DFT results

formula  symmetry  case  method  result  experimental value
Zn5Ge  R32  +1.5% biaxial strain in the (0001) plane  GGA-PBE  cell parameter a 4.559 Å; length of lattice vector c 17.04 Å; crystal density 6.487 g cm⁻³; mean NN distance 2.649 Å; shortest center-to-vertex distance in the Ge coordination polyhedron 2.693 Å; d_max from Ge to its first coordination shell 2.693 Å  -
hcp Co  P63/mmc  under uniaxial strain of +1% in the [0001] direction  GGA-PBEsol  cell parameter a 2.448 Å; length of lattice vector c 4.002 Å; crystal density 9.421 g cm⁻³; mean NN distance 2.448 Å; shortest center-to-vertex distance in the Co coordination polyhedron 2.448 Å; d_max from Co to its first coordination shell 2.450 Å  unstrained Co (P63/mmc): a = 2.51, c = 4.09 Å; unstrained Co (hexagonal, P63/mmc): density = 8.8 g/cm³ (293 K)
HfNbSi2O8  P2  under uniaxial strain of -2.4% in the [100] direction  GGA-PBE  cell parameter a 5.140 Å; lattice parameter b 5.396 Å; length of lattice vector c 5.311 Å; crystal density 5.758 g cm⁻³; mean NN distance 1.840 Å; shortest center-to-vertex distance in the Hf coordination polyhedron 2.057 Å  -
SrHfBi2Sb2  Aem2  -1.5% (100) biaxial strain  GGA-PBEsol  cell parameter a 18.92 Å; lattice parameter b 6.104 Å; length of lattice vector c 5.982 Å; crystal density 8.918 g cm⁻³; mean NN distance 3.029 Å; shortest center-to-vertex distance in the Sr coordination polyhedron 3.343 Å  -